DFT results

Crystal; Symmetry; Case; Functional; Result
Fe2Ge4SeTe5; C2/m; -; HSE06 hybrid DFT; calculated band gap 0.00 eV
Ti3MoCu3; R3m; at 1.5 GPa; r2SCAN meta-GGA; "lattice parameter along the a axis 2.769 Å; lattice parameter c 46.01 Å; D_calc 7.015 g/cc; avg. NN distance rNN 2.627 Å; d_min(Cu–first shell) 2.498 Å; largest Cu–ligand distance in the first coordination shell 2.769 Å"